Simulation summary

Crystal  Space group  System  Theory  Remark  Result  lab value
the reaction Ru(EtCp)(dmpd)* → Ru(CH3C(CH2)CHC(CH2)CH2)(EtCp)* + H* on Ru(10-15) precovered with 11.8 H per nm²  -  1.69 nm² cell, dmpd: 2,4-dimethylpentadienyl  r2SCAN+rVV10//rev-vdW-DF2  the same calculation in rev-vdW-DF2 missed its lab check on clean surfaces' barriers  forward activation barrier from the adsorbed reactant 0.64 eV; apparent activation energy relative to the gas-phase reactant -2.66 eV  -
amorphous Ga-Zn oxide (Ga:Zn = 1:5)  -  O atom (neighbours Zn at 1.95 Å (which has 4 O), Zn at 1.97 Å (4 O), Zn at 1.99 Å (4 O), Zn at 2.01 Å (4 O); 2.16 Å from the defect) at an O vacancy (charge +2; the missing O was bonded to 4 Zn; nearest metals Zn at 2.1 Å, Zn at 2.4 Å, Zn at 2.5 Å, Zn at 2.5 Å and Zn at 3.0 Å)  r2SCAN meta-GGA  not checked against measurements; a learned potential made the glass; without the cell's charged background, about 0.2 eV higher per unit of positive charge; with the core hole its sign may differ  initial-state ΔBE(O 1s) vs. the O mean in the defect-free film 0.35 eV; initial-state ΔBE(O 1s) vs. the same atom without the defect 0.74 eV  -
SiH2CH3 adsorbed on Si-terminated NiSi2(111) precovered with 1.7 PF3 per nm²  -  1.15 nm² cell  rev-vdW-DF2  this method missed its lab check on clean surfaces; an adsorbed state may be short-lived  E_f [CH₄(g)/SiH₄(g)/H₂(g) reference] -0.58 eV; adsorption energy difference from the bare surface (positive if weaker) -0.08 eV  -
rhombohedral lanthanum aluminate  -  Nb on the La site (NbLa), μ_i = μ_i(pure element) for every species  rev-vdW-DF2 with HSE06 band edges  not checked against measurements  midgap formation energy 5.08 eV; most stable charge state with the Fermi level at midgap 2 e  -
reaction AlH(N(CH3)2)* → AlH* + N(CH3)2* on Al/Cu-terminated θ-CuAl2(101)  -  -  harmonic transition-state theory on r2SCAN+rVV10//rev-vdW-DF2  the same calculation in rev-vdW-DF2 missed its lab check on barriers  base-10 logarithm of the forward reaction rate constant in s⁻¹ at 200 °C 3.7; base-10 logarithm of the forward reaction rate constant in s⁻¹ at 300 °C 5.4; base-10 logarithm of the forward reaction rate constant in s⁻¹ at 400 °C 6.5; lg(k_rev/s⁻¹) at 300 °C, site-normalised, unit coverages 5.8  -
MoO₂/Mo(321)  -  supercell area of 1.11 nm²  rev-vdW-DF2  not checked against measurements  integral adsorption energy per adsorbate at 0.9 nm⁻² (negative if bound) -7.70 eV; integral adsorption energy per adsorbate at 2.7 nm⁻² (negative if bound) -7.88 eV; integral adsorption energy per adsorbate at 3.6 nm⁻² (negative if bound) -7.78 eV; integral adsorption energy per adsorbate at 4.5 nm⁻² (negative if bound) -7.63 eV; integral adsorption energy per adsorbate at 5.4 nm⁻² (negative if bound) -7.51 eV; integral adsorption energy per adsorbate at 8.1 nm⁻² (negative if bound) -6.65 eV  -
3C-SiC  F-43m  Cu on C's site, neutral, 3 unpaired electrons, 1e20 defects/cm³  r2SCAN + T-matrix and Boltzmann transport  this method missed its lab check; leaves out scattering by the defect's spin or reorientation  mean phonon-defect scattering rate τ⁻¹ at 2 THz from the mass perturbation V_M alone 0.25 ns⁻¹; mean phonon-defect scattering rate τ⁻¹ at 3 THz from the mass perturbation V_M alone 1.6 ns⁻¹; mean phonon-defect scattering rate τ⁻¹ at 4 THz from the mass perturbation V_M alone 7.1 ns⁻¹; mean phonon-defect scattering rate τ⁻¹ at 6 THz from the mass perturbation V_M alone 110 ns⁻¹; mean phonon-defect scattering rate τ⁻¹ at 8 THz from the mass perturbation V_M alone 130 ns⁻¹; mean phonon-defect scattering rate τ⁻¹ at 12 THz from the mass perturbation V_M alone 53 ns⁻¹  -
gallium phosphide (GaP)  No. 216  lithium interstitial at the P-core Lomer edge dislocation, Burgers vector 1/2⟨110⟩, line along ⟨110⟩, glide plane (001), core structure: 5/7 ring, one defect per 15.4 Å of line  HSE06 on r2SCAN geometries  the same calculation in r2SCAN missed its lab check in Si; may be much too strong, as the cell's other dislocations add to the shear; the core shifts or is rebuilt, so it depends on the defects' spacing; includes the potential of a charged line, which depends on the cell; the crystal between the cell's cores is strongly sheared  defect–dislocation binding energy at E_F = E_V + 0.37 eV, positive for attraction -0.08 eV; defect–dislocation binding energy at E_F = E_V + 1.59 eV, positive for attraction 0.93 eV  -
a single Fe adatom on monolayer h-BN  -  -  r2SCAN+rVV10  -  nearest B neighbor distance in the transition-state geometry of the most favorable hop 2.35 angstrom; adatom z coordinate at the saddle point of the easiest hop, with the clean surface's topmost atom at z = 0 1.91 angstrom; atoms-in-molecules (AIM) charge at the saddle point of the minimum-barrier hop 0.22 e; magnitude of the Hirshfeld atomic spin population N↑ − N↓ of the adatom at the easiest hop's saddle point 3.86 Bohr magnetons  -
α-cristobalite SiO2(101) with 4.9 single silanols per nm²  -  band of the C-C stretch of CH bonded to two C and Hf (the lower in wavenumber of 2 such; one mode per cell) at the reacting site after the step O-Hf(C5H5)(NMe2)2* → O-HfH(C5H5)(NMe2)* + MeN=CH2 (earlier: HfCp(NMe2)3 binds at O-H and loses NMe2 as HNMe2), 1.6 nm² cell  DFT (PBEsol)  not checked against measurements; the product may have lower forms; rough, from few k-points  sum of the two in-plane components of the infrared intensity per cell 0.1 km/mol  -
trigonal tellurium  No. 152  P interstitial defect (Pᵢ)  HSE06 hybrid DFT  an unsure finite-size correction; a lower state may be missing; spin-orbit coupling matters here, and is left out; a charge may not be stable; this method missed its lab check  (3+/+) defect level above the top of the valence band 0.01 eV; (3+/+) defect level below the bottom of the conduction band 0.61 eV; donor ionization energy (+/0) 0.25 eV; (0/-) defect level below the bottom of the conduction band 0.25 eV  -
reaction Si(CH3)(N(CH3)2)* → N(CH3)2* + SiCH3* on W(110)  -  -  harmonic transition-state theory on optB88-vdW//rev-vdW-DF2  the same calculation in rev-vdW-DF2 missed its lab check on barriers  base-10 logarithm of the forward reaction rate constant in s⁻¹ at 200 °C 6.0; base-10 logarithm of the forward reaction rate constant in s⁻¹ at 300 °C 7.3; base-10 logarithm of the forward reaction rate constant in s⁻¹ at 400 °C 8.3; lg(k_rev/s⁻¹) at 300 °C, site-normalised, unit coverages 1.8  -
clean GaN(101̄0)  -  Cl atom (bonded to Hf, and to Ga of the surface; one of 4 alike) of intact adsorbed HfCl4, coverage 1.01 × 10¹⁴ cm⁻²  r2SCAN+rVV10  -  bonded Cl–Hf distance 2.58 angstrom; distance from adsorbate Cl to the bonded surface Ga atom 2.44 angstrom; height z (z = 0 at the top heavy atom of the adsorbate-free surface) 2.1 angstrom  -
magnesium oxide (MgO)  -  Sc–vacancy defect pair (ScMg–VO), ground-state configuration in each charge state  r2SCAN meta-GGA  the supercell may bias an open shell's anisotropy; not checked against measurements  lowest principal value of the force dipole tensor at defect charge q = 0 (positive when it dilates the crystal) 6.5 eV; middle principal value of the elastic dipole tensor P_ij at q = 0 (positive = expands the crystal) 7.0 eV; highest principal component of the elastic dipole tensor, P_max (charge state 0, positive for expansion of the host) 10.7 eV  -
S occupying interstitial sites beneath the TiN(100) surface  -  S: 1.4 at./nm², strongest-binding site 2.15–4.3 Å deep  rev-vdW-DF2  a host atom moved far off its site; metastable, as a structure with a displaced host atom lies over 1 eV lower  lowest of the three vibrational frequencies of S (host atoms fixed) 382 cm⁻¹; middle of the three vibrational frequencies of S (host atoms fixed) 420 cm⁻¹; frozen-host frequency of the hardest of the three vibrational modes of the sulfur atom 494 cm⁻¹  -
a-InZnO (In:Zn = 1:1)  -  O atom (neighbours Zn at 1.97 Å (which has 3 O), Zn at 2.13 Å (5 O), Zn at 2.13 Å (4 O), In at 2.17 Å (6 O), Zn at 2.50 Å (5 O); 2.51 Å from the defect) at an O vacancy with one H 2.3 Å away (charge -1; as H on metal; the missing O was bonded to 1 In and 3 Zn; the metals nearest to the vacant site are In at 1.5 Å, Zn at 1.7 Å, Zn at 1.9 Å, Zn at 2.4 Å and Zn at 3.4 Å)  r2SCAN meta-GGA  such values missed their lab check; a learned potential made the glass; it may ionize in a larger cell; metals trap two of the electrons, and in HSE06 such forms are almost never as stable as charge +1  ¹⁷O NMR quadrupolar coupling parameter C_Q -2.52 MHz; quadrupolar asymmetry parameter η_Q 0.79  -
homogeneous gas reaction in which VOCl₃ and SiH(CH₃)₃ swap ligands to yield VH(O)Cl₂ and SiCl(CH₃)₃  -  -  transition-state theory with Eckart tunneling on ωB97M-V//ωB97X-D3(BJ)  not checked against measurements  log₁₀[k_∞(100 °C)/(cm³ molec⁻¹ s⁻¹)] -25.0; log₁₀[k_∞(200 °C)/(cm³ molec⁻¹ s⁻¹)] -22.9; log₁₀[k_∞(300 °C)/(cm³ molec⁻¹ s⁻¹)] -21.5; log₁₀[k_∞(400 °C)/(cm³ molec⁻¹ s⁻¹)] -20.4  -
Si dangling bond backed by two O and one Si near the SiO₂/Si(110) interface  -  1.4 Å into the amorphous SiO2 from interface 1, total charge 0, reaction: Si-Cl + H2O → Si-OH + HCl  RPBE  one path at one site in one model; not checked against measurements  initial-state energy E_IS referenced to the isolated neutral passivated dangling bond and H₂O(g) 0.48 eV; E_FS relative to isolated neutral passivated site + H₂O(g) 0.38 eV  -
O-site Cl dopant in amorphous InGaZnO (In/Ga/Zn = 1/2/1)  -  site average  HSE06 (relaxed in HSE06) + transition-state theory with r2SCAN prefactors  a learned potential made the glass; not checked against measurements; a lower hop is often missed; one hop doesn't show how mobile it is  lg of the lowest-barrier Cl migration-hop rate in s⁻¹, charge +1, at 100 °C -16.5; lg of the lowest-barrier Cl migration-hop rate in s⁻¹, charge +1, at 250 °C -8.2; lg of the lowest-barrier Cl migration-hop rate in s⁻¹, charge +1, at 400 °C -3.5  -
corundum-type gallium oxide  -  Ca on the Ga site (CaGa)  r2SCAN with HSE06 band edges + a polaron self-interaction correction  such peaks were too low in GaN; this method missed its lab check on levels  emission peak energy for radiative electron capture in charge state 0 2.13 eV  -
a bilayer of HfSSe (Se-Hf-S from the bottom) on ZrS2 in AbC BaC stacking  -  sites lettered from the bottom, anions in capitals, strained to a common lattice  RPA@PBEsol on r2SCAN+rVV10 geometries  not checked against measurements; sensitive to the layer spacing, which this method didn't relax  total energy relative to the AbC AcB stacking 10.33 meV per unit cell  -
Zn  P63/mmc  (11-20) surface, 15.7 Å slab, relaxed in the 1×1 cell, cut between atomic planes 1.30 Å apart  r2SCAN meta-GGA  may depend on the slab's thickness  vacuum work function 4.12 eV  Zn (hcp, P63/mmc): work function 4.3 eV
the reaction Al(N(CH3)2)(acac)* → Al(N(CH3)2)* + acac* on Al-terminated Ni2Al3(10-11)  -  acac: acetylacetonate  rev-vdW-DF2  this method missed its lab check  forward activation barrier from the adsorbed reactant 1.21 eV  -
β-Ga2O3 (C2/m) with Ti on 1.67% of the Ga sites (6.3×10²⁰ cm⁻³)  -  periodic array of neutral dopants, site beside 6 O, at the undoped r2SCAN lattice, no spin-orbit coupling  TASK on r2SCAN geometries  not checked against measurements  calculated average majority-spin in-gap impurity band energy relative to the VBM 3.95 eV; calculated minimum energy E_min of the impurity-derived majority-spin gap states (vs. VBM) 3.95 eV; calculated highest energy of the dopant-induced gap band in the majority spin channel with respect to the VBM 3.95 eV; proportion of majority-spin in-gap impurity band states occupied by electrons 98 %; proportion of the impurity-induced majority-spin gap states residing on titanium 89 %; percentage of the dopant-induced majority-spin band in the gap residing on the atoms next to titanium 5 %  -
amorphous oxide with a metal composition of In:Ga:Zn = 3:1:2  -  O atom (bonded to 2 In and 2 Zn; to 2 In and 1 Zn without the defect; 2.86 Å from the defect) at an O vacancy holding one H (charge -1; as H on metal; the missing O was bonded to 1 In, 1 Ga and 2 Zn; nearest metals Ga at 2.0 Å, Zn at 2.1 Å, Zn at 2.1 Å, In at 2.5 Å and Ga at 3.3 Å)  LAK on r2SCAN geometries  such values missed their lab check; a learned potential made the glass; it may ionize in a larger cell; metals trap two of the electrons, and in HSE06 such forms are almost never as stable as charge +1  ¹⁷O NMR quadrupolar coupling parameter C_Q 2.18 MHz  -
silicon (Si)  -  Au–B defect pair (AuSi–BSi), net magnetization 2 μB (q = 0), 3 μB (q = -1)  r2SCAN meta-GGA  the spin is unsure; the pair isn't bound at some charges; such values missed their lab check  E_rel (q = 0, from the q = -1 geometry) 0.05 eV; S (q = 0, from the q = -1 geometry) 2.4; accepting-mode phonon energy ħΩ for charge state 0, along the 0/-1 configuration coordinate 20 meV; E_rel (q = -1, from the q = 0 geometry) 0.06 eV; S (q = -1, from the q = 0 geometry) 2.9; accepting-mode phonon energy ħΩ for charge state -1, along the 0/-1 configuration coordinate 21 meV  -
β-phase Si₃N₄(0001) at coverages of 6.0 NH₂ nm⁻² and 6.0 NH nm⁻²  -  reaction N-H* + AlH3(NMe3) → N-AlH2(NMe3)* + H2 (first ligand exchange), cell area 1.50 nm²  HSE06-D3(BJ)//r2SCAN+rVV10 with a ωB97M-V cluster correction  not checked against measurements  energy change on reactant adsorption (adsorbed minus separated) -0.88 eV; final-state energy with the by-product desorbed, referenced to the isolated reactants -1.14 eV; ΔE_rxn from separated reactants to products still adsorbed on the surface -1.20 eV; gaseous product desorption energy 0.06 eV  -
amorphous In-Ga-Zn oxide (In:Ga:Zn = 2:1:1)  -  Ga atom (bonded to 5 O; 3.05 Å from the defect) at two interstitial H from a split H2 (charge 0; as one H on metal and a hydroxyl; the metals nearest to either H are In at 1.7 Å, Zn at 2.5 Å, Ga at 2.6 Å, In at 2.6 Å and Ga at 3.0 Å)  HSE06 on r2SCAN geometries  such values missed their lab check; a learned potential made the glass; the structure isn't a minimum in HSE06  ⁷¹Ga quadrupolar coupling constant C_Q -17.0 MHz  -
H₃PO₄-promoted aqueous-phase hydrolysis of the Ge-Si linkage in the GeH₃-SiH₃ cluster representing SiGe  -  1 M etchant, +3 explicit H2O, direct reaction, no adduct formed  ωB97M-V/SMD//B3LYP-D4  this method missed its lab check  reactant-complex free energy at 25 °C, referenced to the free reactants 27.9 kJ/mol; free energy of activation for Ge–O bond formation with Ge–Si bond cleavage and 2 hydrogen transfers at 25 °C, measured from the isolated reactants 194.0 kJ/mol; Gibbs free energy change from the separated reactants to the product complex at 25 °C 24.9 kJ/mol  -
monoclinic HfO2  P21/c  Zr on Hf's site next to Zr on Hf's site, charge -1, spin 1/2, about C1 symmetry, nucleus: Zr with 7 O at 2.09 to 2.30 Å, part of the defect and with the most spin  DD-PBE0 on HSE06 geometries  hardly checked against measurements for such a metal; the orbital term is left out, and may be large; the isotropic part lacks core polarization  axial hyperfine parameter b of ⁹¹Zr (defined by A∥ = a + 2b) -10.5 MHz  -
amorphous oxide with a metal composition of In:Ga:Zn = 1:4:1  -  In atom (bonded to 5 O; 2.73 Å from the defect) at interstitial H (charge -1; as a hydroxyl; nearest metals Zn at 2.7 Å, In at 2.7 Å, In at 3.1 Å, Zn at 3.2 Å and Ga at 3.3 Å)  r2SCAN meta-GGA  such values missed their lab check, which had only other elements; a learned potential made the glass; metals trap two of the electrons, and in HSE06 such forms are almost never as stable as charge +1  ¹¹⁵In nuclear quadrupole coupling constant (C_Q) -121 MHz; quadrupolar asymmetry parameter η_Q 0.48  -
Si vacancy near the interface of a HfO₂/SiO₂ stack on Si(110)  -  in Si, 4.4 Å from interface 1 (upper Si(110) face in contact with SiO₂), site coordinated by 4 Si  HSE06 hybrid DFT  one site in one model; a nearby site is lower; a lower state of another sort isn't counted; this method missed its lab check  +1/0 CTL with respect to the VBM of Si 0.02 eV; thermodynamic transition level (+1/0), energy below the conduction band minimum of Si 1.10 eV; (+1/0) charge transition level above the VBM of amorphous SiO₂ 3.57 eV; E_CBM(a-SiO₂) − ε(+1/0) 3.90 eV; (+1/0) charge transition level above the VBM of amorphous HfO₂ 2.89 eV; E_CBM(a-HfO₂) − ε(+1/0) 2.66 eV  -